* ScInGaAlS6 [R3, rhombohedral]: DFT-PBE In2GaAlS6–Sc2GaAlS6 mixing energy (R3 endmembers as reference) -1.339 meV/atom, hole effective mass (harmonic mean over directions) 1.265 m_e